Calculated properties

1. Sr4SeS3 (space group C2/m): r2SCAN and r2SCAN+rVV10 electronic permittivity 4.41, ionic permittivity 5.84, refractive index 2.10, birefringence 0.001, reflectance below the gap 0.126, electronic polarisability 28.4 Å³ per formula unit
2. CaFe2F10 (space group Pc): r2SCAN+U and HSE06 electronic permittivity 2.41, ionic permittivity 3.76, refractive index 1.55, birefringence 0.006, reflectance below the gap 0.047, electronic polarisability 14.3 Å³ per formula unit
3. Sn2MoO6 (space group P321): r2SCAN+U and PBEsol+U (remark: has imaginary modes) electronic permittivity 5.53, refractive index 2.35, birefringence 0.199, reflectance below the gap 0.163, electronic polarisability 15.2 Å³ per formula unit, highest polar longitudinal frequency 724 cm-1
4. Mg2MnTaO6 (space group P1): HSE06 hybrid DFT electronic permittivity 4.29, refractive index 2.07, birefringence 0.132, reflectance below the gap 0.122, electronic polarisability 13.3 Å³ per formula unit
5. CaSc2MoO6 (space group P1): r2SCAN+U and HSE06 electronic permittivity 4.26, ionic permittivity 12.0, refractive index 2.06, birefringence 0.095, reflectance below the gap 0.120, electronic polarisability 15.3 Å³ per formula unit
6. thulium orthoferrite (space group P6_3cm): r2SCAN+U and PBEsol+U electronic permittivity 5.81, ionic permittivity 9.68, refractive index 2.41, birefringence 0.007, reflectance below the gap 0.171, electronic polarisability 8.87 Å³ per formula unit
7. KSbSe2 (space group P-1): r2SCAN and r2SCAN+rVV10 electronic permittivity 6.62, ionic permittivity 19.1, refractive index 2.57, birefringence 0.680, reflectance below the gap 0.194, electronic polarisability 18.8 Å³ per formula unit
8. MnGa4O8 (space group C2/m): r2SCAN+U and HSE06 electronic permittivity 4.17, ionic permittivity 7.35, refractive index 2.04, birefringence 0.237, reflectance below the gap 0.117, electronic polarisability 17.3 Å³ per formula unit
9. Ti3Ni4Bi2Sb2 (space group I-42m): r2SCAN meta-GGA electronic permittivity 21.5, ionic permittivity 5.33, refractive index 4.64, birefringence 0.018, reflectance below the gap 0.416, electronic polarisability 43.4 Å³ per formula unit
10. Sr2YbMoO6 (space group P21/c): HSE06 hybrid DFT electronic permittivity 4.56, refractive index 2.14, birefringence 0.036, reflectance below the gap 0.131, electronic polarisability 17.7 Å³ per formula unit
11. half-Heusler ScPdBi (space group F-43m): r2SCAN meta-GGA electronic permittivity 22.1, ionic permittivity 3.28, refractive index 4.70, birefringence 0.000, reflectance below the gap 0.421, electronic polarisability 14.1 Å³ per formula unit
12. bismuth magnesium titanate (space group R3): HSE06 hybrid DFT electronic permittivity 5.41, refractive index 2.33, birefringence 0.091, reflectance below the gap 0.159, electronic polarisability 17.9 Å³ per formula unit
13. cesium diuranate (space group C2/m): HSE06 hybrid DFT electronic permittivity 3.35, refractive index 1.83, birefringence 0.139, reflectance below the gap 0.086, electronic polarisability 23.0 Å³ per formula unit
14. SrZrWO6 (space group P-31c): HSE06 hybrid DFT electronic permittivity 3.70, refractive index 1.92, birefringence 0.278, reflectance below the gap 0.100, electronic polarisability 14.9 Å³ per formula unit
15. BaAgTeF (space group P4/nmm): HSE06 hybrid DFT electronic permittivity 5.52, refractive index 2.35, birefringence 0.299, reflectance below the gap 0.162, electronic polarisability 14.0 Å³ per formula unit
16. Ti3Sn2O10 (space group Cmm2): HSE06 hybrid DFT electronic permittivity 5.04, refractive index 2.25, birefringence 0.171, reflectance below the gap 0.147, electronic polarisability 22.8 Å³ per formula unit
17. BeSnAsP (space group Cc): r2SCAN meta-GGA electronic permittivity 10.6, ionic permittivity 1.90, refractive index 3.26, birefringence 0.131, reflectance below the gap 0.282, electronic polarisability 15.3 Å³ per formula unit
18. TaAsO4 (space group P-1): r2SCAN meta-GGA electronic permittivity 4.55, ionic permittivity 12.9, refractive index 2.13, birefringence 0.153, reflectance below the gap 0.131, electronic polarisability 10.6 Å³ per formula unit
19. La3NiGaS7 (space group P6_3): r2SCAN and HSE06 electronic permittivity 6.29, ionic permittivity 10.0, refractive index 2.51, birefringence 0.032, reflectance below the gap 0.185, electronic polarisability 41.6 Å³ per formula unit
20. BiMg2VO6 (space group Cmcm): r2SCAN meta-GGA (remark: has imaginary modes) electronic permittivity 3.73, ionic permittivity 9.18, refractive index 1.93, birefringence 0.154, reflectance below the gap 0.101, electronic polarisability 15.1 Å³ per formula unit
21. NaSnP (space group P6_3mc): r2SCAN and r2SCAN+rVV10 electronic permittivity 9.00, ionic permittivity 4.30, refractive index 3.00, birefringence 0.608, reflectance below the gap 0.250, electronic polarisability 13.1 Å³ per formula unit
22. ZnInGaSe2S2 (space group C2): HSE06 hybrid DFT electronic permittivity 5.75, refractive index 2.40, birefringence 0.033, reflectance below the gap 0.169, electronic polarisability 25.0 Å³ per formula unit
23. terbium(III) oxide (space group Ia-3): HSE06 hybrid DFT electronic permittivity 3.62, refractive index 1.90, birefringence 0.000, reflectance below the gap 0.097, electronic polarisability 8.46 Å³ per formula unit [lab value: electronic permittivity = 4.5 (cubic C-type), refractive index = 1.94 (ceramic)]
24. NdTm3S6 (space group P21/m): HSE06 hybrid DFT electronic permittivity 6.04, refractive index 2.46, birefringence 0.036, reflectance below the gap 0.178, electronic polarisability 34.3 Å³ per formula unit